Simulation summary

We ran r²SCAN+rVV10//rev-vdW-DF2 on the reaction Rh(hfac)(CO)2(g) + 3/4 Al(CH3)3(g) → Rh(s) + 3/4 Al(hfac)(CH3)2(g) + 1/2 CF3CHO(g) + 1/2 C2H4(g) + 2 CO(g) (hfac: hexafluoroacetylacetonate) (remark: this method missed its lab check, putting depositions too far uphill) and found that its reaction energy (electronic) is 0.46 eV, its ΔG_rxn (200 °C, each gas at 1 bar) is -1.01 eV, its ΔG_rxn (300 °C, each gas at 1 bar) is -1.29 eV and its ΔG_rxn (400 °C, each gas at 1 bar) is -1.57 eV.

We ran RPBE//rev-vdW-DF2 on the reaction Pt(CH3)2(CO)2(g) + 3/2 N2H4(g) → Pt(s) + 2 CO(g) + 2 H2(g) + 3/2 N2(g) + 2 CH4(g) (remark: this method missed its lab check, putting depositions too far uphill) and found that its reaction energy (electronic) is -1.30 eV, its ΔG_rxn (200 °C, each gas at 1 bar) is -4.95 eV, its ΔG_rxn (300 °C, each gas at 1 bar) is -5.56 eV and its ΔG_rxn (400 °C, each gas at 1 bar) is -6.18 eV.

When the reaction Ni(acac)2(g) + CH3OH(g) → Ni(s) + 2 Hacac(g) + HCHO(g) (Hacac: acetylacetone (enol), acac: acetylacetonate) is calculated with RPBE//rev-vdW-DF2 (remark: this method missed its lab check, putting depositions too far uphill), the reaction energy (electronic) is 0.46 eV, the ΔG_rxn (200 °C, each gas at 1 bar) is -0.56 eV, the ΔG_rxn (300 °C, each gas at 1 bar) is -0.74 eV and the ΔG_rxn (400 °C, each gas at 1 bar) is -0.91 eV.

When the reaction Cu(acac)2(g) + N2H4(g) → Cu(s) + 4/3 Hacac(g) + 2/3 CH3CCH(g) + 2/3 CH2CO(g) + NHNH(g) + 2/3 H2O(g) (Hacac: acetylacetone (enol), acac: acetylacetonate) is calculated with optB88-vdW//rev-vdW-DF2 (remark: this method missed its lab check, putting depositions too far uphill), the reaction energy (electronic) is 2.44 eV, the ΔG_rxn (200 °C, each gas at 1 bar) is 0.31 eV, the ΔG_rxn (300 °C, each gas at 1 bar) is -0.08 eV and the ΔG_rxn (400 °C, each gas at 1 bar) is -0.46 eV.

When the reaction NiCp(NO)(g) + 6/5 SiH3Cl(g) → NiSi(s) + 4/5 CpH(g) + 1/5 SiCl2(g) + CO(g) + 4/5 HCl(g) + NH3(g) is calculated with rev-vdW-DF2 (remark: this method missed its lab check, putting depositions too far uphill), the reaction energy (electronic) is -1.98 eV, the ΔG_rxn (200 °C, each gas at 1 bar) is -2.96 eV, the ΔG_rxn (300 °C, each gas at 1 bar) is -3.19 eV and the ΔG_rxn (400 °C, each gas at 1 bar) is -3.41 eV.

We ran optB88-vdW//rev-vdW-DF2 on the reaction WOCl4(g) + 2 Zn(C2H5)2(g) → W(s) + 2 ZnCl2(g) + 3/2 C2H4(g) + 2 C2H6(g) + CO(g) + H2(g) (remark: this method missed its lab check, putting depositions too far uphill) and found that its reaction energy (electronic) is 0.08 eV, its ΔG_rxn (200 °C, each gas at 1 bar) is -3.00 eV, its ΔG_rxn (300 °C, each gas at 1 bar) is -3.57 eV and its ΔG_rxn (400 °C, each gas at 1 bar) is -4.13 eV.